Simulation summary

According to Boltzmann equation in r2SCAN, monoclinic FMoO4Sm (P21/c) has a proportion of κL due to wave-like phonon tunnelling at 300 K (Boltzmann equation, r2SCAN) of 17.02 %, a lattice thermal conductivity anisotropy ratio κ_max/κ_min at 300 K (BTE, r2SCAN) of 1.40, a lattice thermal conductivity along the least conductive direction at 300 K (BTE, r2SCAN) of 1.76 W m-1 K-1, a mean relative phonon linewidth at 300 K (BTE, r2SCAN) of 3.37 % and an orientationally averaged κ_lat at 300 K from r2SCAN of 2.09 W m-1 K-1.